Computed values

Task: estimate the r2SCAN+D4 result for Ga2In2STe3 [P3m1, trigonal] ((0001) biaxial strain, ε = +3%).
Answer: calculated smallest direct gap 0.338 eV

Q: What does r2SCAN meta-GGA give for In2Si2S3O3 [P1, triclinic] (under uniaxial strain of -1% in the [001] direction)?
A: The energy relative to the unstrained cell is 0.512 meV/atom and the uniaxial stress, positive in tension is -0.959 GPa.